First-principles data

compound, space group, system, method, remark, result
CaNb2O6, C2/m, "(010) surface, 3.8 Å film", HSE06 hybrid DFT, -, surface energy σ 0.7 J m-2
rhombohedral MgHg2Zn2Te5, "R3m, no. 160", "(11-20) face, 8.9 Å film", HSE06 hybrid DFT, -, calculated Eg 2.0 eV
tetragonal Pt4PdNi5, "P4/mmm, no. 123", -, DFT (PBEsol), -, ΔHf -0.1 eV atom⁻¹
tetragonal Ti2MoAu, "P4/mmm, no. 123", "(110) face, 9.1 Å film", DFT (PBEsol), -, workfunction 4.5 eV
In3Al2PSb4, R3m, -, r2SCAN meta-GGA, -, V/N 31 Å3/atom
trigonal InAl3P2Sb2, "P3m1, no. 156", "(11-20) face, 10.4 Å film", HISS+SOC, -, calculated min. direct gap 1.879 eV
Ni3Si4, C2/m, "(010) surface, 7.2 Å film", r2SCAN meta-GGA, -, surface energy σ 1.8 J m-2
PtSTe, P21/m, "(001) surface, 13.4 Å film", vdW-DF2, doubtful: it includes the strain energy of another functional's geometry, surface energy σ 0.4 J m-2